{"formula": "Si diffusion via O–Si⁴⁺–O at the SiO2/Si(001) interface strained by -3.0% (model B, hop around site 1, ∠Si–O–Si = 123° and 150°)", "xc": "HSE06 (VASP, on relaxed structures, cutoff ev: 550, fock grid: Normal, hybrid on mesh: True)", "energy change in the hop [eV]": -0.840}